Computed values

Calculations on Fe on Sc's site in thortveitite-type Sc2Ge2O7 (C2/m) with HSE06 (remark: further charges may be stable; The perfect crystal gains by a distortion that a defect or a carrier set off in another calculation, so it is probably unstable at 0 K, and these numbers are for the undistorted form) yield an ε(+/3+) − E_v of 0.43 eV, an E_c − ε(+/3+) of 5.90 eV, an ε(0/+) − E_v of 0.65 eV, an E_c − ε(0/+) of 5.68 eV, an ε(-/0) − E_v of 3.58 eV and an E_c − ε(-/0) of 2.75 eV. With r²SCAN with HSE06 band edges, we obtain for the O vacancy in delafossite copper aluminum oxide (R-3m) (remark: further charges may be stable) an ε(+/2+) − E_v of 0.50 eV, an E_c − ε(+/2+) of 2.98 eV, an ε(0/+) − E_v of 1.10 eV and an E_c − ε(0/+) of 2.38 eV. Calculations on Al on Ga's site next to Cl on O's site in β-Ga2O3 (C2/m) with HSE06 yield a binding energy (isolated defects minus complex) for Al_{Ga}^{0} + Cl_{O}^{+} -> (Al_{Ga}-Cl_{O})^{+} of -0.05 eV. Calculations on a substitutional Ni impurity at the Mg site in monoclinic MgAg2SiSe3S (Cm) with r²SCAN with HSE06 band edges yield an ε(-/0) − E_v of 1.24 eV and an E_c − ε(-/0) of 0.66 eV.